DD-RSH-CAM gives I on P's site in In4AsP3 (space group P-43m) (an ordered alloy) a distance from the I atom to its nearest neighbour, In (charge +2) of 3.00 Å and a displacement of the I atom from the lattice site (charge +2) of 0.01 Å.